r2SCAN predicts that the (10-10) facet of Pd6SnTe2 in P-62m, No. 189 (slab thickness = 19.3 Å) has a D(E) averaged from about 0.2 eV below to about 0.2 eV above E_F of 0.425 states/eV per atom.

PBEsol predicts that the (100) facet of MgPb4S4Se in Imm2, No. 44 (slab thickness = 8.1 Å) has an ionization potential of 4.54 eV.

r2SCAN gives Al5AsP4 in Cm, No. 8 a mean atomic volume of 21.0 Å^3/atom.

OFR2 gives Co3Cu4Ni3 in P3m1, No. 156 a D(E) averaged from about 0.4 eV below to about 0.4 eV above E_F of 0.808 states/eV per atom, a spin polarization near E_F of -46.97 % and a largest on-site spin moment of 1.800 μB.